Simulation summary

SrLa3Al8 in Cm, #8, La_{Al}^{×} defect (site 1 of 4), supercell size: 36 atoms by r²SCAN+SOC => density of electronic states g(E) within roughly 0.4 eV on either side of the Fermi level 0.523 states/eV per atom
RbScTl2I6 in R3, Mg substituting for Tl (site 1 of 2), 1 in 6 by PET-OMat-S (machine-learned potential) => energy of substitution 0.11 eV
YScAl2N4 in R3m, #160, (11-20) face, film thickness 7.8 Å by HISS => calculated minimum vertical band gap 2.583 eV
CaY2ZrAs4 in P2/m, #10, Ba_{Ca} defect, sublattice concentration 1/4 by r2SCAN => energy of substitution 1.34 eV
Ti2Al in P63/mmc, #194, Vac_{Ti}^{×} defect (11-fold site), supercell size: 36 atoms by MVS => density of electronic states g(E) within roughly 0.4 eV on either side of the Fermi level 0.958 states/eV per atom
TiSn2TaSe8 in C2/m, #12, Sn_{Se}^{×} defect (site 3 of 4), 24-atom supercell, elemental reference states by PET-OMAD-S (machine-learned potential) (remark: doubtful: it includes the strain energy of another functional's geometry) => formation energy E_f 0.86 eV
PdZrWSe6, As_{Se} defect (site 4 of 6) in a sheet, sublattice concentration 1/18 by HSE06 => energy of substitution 0.58 eV
CaMoSiO5 in C2/c, #15, In_{Si} defect, sublattice concentration 1/4 by r²SCAN+D3(BJ)-ATM => net magnetic moment of the simulation cell (spin only) 7 μ_B, maximum spin magnetic moment on a single atom 1.153 μ_B
CrPtPd6 in P4/mmm, Au substituting for Pt, 1 in 4 by r2SCAN => energy of substitution -0.12 eV
TiTaZnC in R3m, #160, (11-20) face, film thickness 4.6 Å by r2SCAN => surface energy per unit area 2.50 J/m2
HfTi3Al2C2 in P3m1, neutral Ti vacancy (site 1 of 3), 32-atom cell by r2SCAN => avg. 1NN radial relaxation around the defect (+ outward, − inward) 0.102 Å, max. displacement of host atoms 0.103 Å
In5S8 in I-4m2, #119, Ge_{In} defect (4-fold site), sublattice concentration 1/10 by HSE06 => density of electronic states g(E) within roughly 0.4 eV on either side of the Fermi level 0.544 states/eV per atom
LaBiIn2O6 in Pmn21, #31 by PBEsol => effective mass of electrons 1.00 mₑ
InBiTe2 in R-3m, #166, (11-20) face, film thickness 9.0 Å by LAK => ionization potential (IP) 4.13 eV
AgCu3In in P-1, #2, (001) face, film thickness 6.1 Å by N12 (remark: doubtful: it includes the strain energy of another functional's geometry) => surface energy per unit area 1.01 J/m2
CsAgCl2, (001) thin film, thickness ≈ 11 Å, Au substituted for the outermost Ag by PBEsol => avg. NN distance rNN 2.723 Å, out-of-plane distance between the outermost atoms 9.304 Å, nearest-neighbor distance between a substituted site and the rest of the film 2.447 Å
TaW3Se6Te2 in P3m1, As substituting for Se (site 6 of 6), 1 in 18 by r²SCAN+D3(BJ) => energy of substitution 1.43 eV
La2SnPbO2 in P4mm by r²SCAN+rVV10 => calculated E_gap 0.00 eV
MgPt5Al2 in I4/mmm, (100) surface, 4.0 Å film by r2SCAN => surface energy per unit area 1.72 J/m2
Mg4Sc3Ag in P4/mmm, #123, (110) face, film thickness 7.4 Å by HISS => vacuum work function 3.87 eV
Rh2ZnIn5 in P42/m, #84, (001) face, film thickness 3.6 Å by HSE06 => density of electronic states g(E) within roughly 0.2 eV on either side of the Fermi level 0.534 states/eV per atom
B20 PtAl in P213 by LDA => density of electronic states g(E) within roughly 0.4 eV on either side of the Fermi level 0.229 states/eV per atom
Sr3Ca3Ga4P8 in C2, #5 by PBEsol => average volume per atom 23.0 Å³ per atom
TaNbSbO7F in Amm2 by HSE06 => calculated E_gap 3.22 eV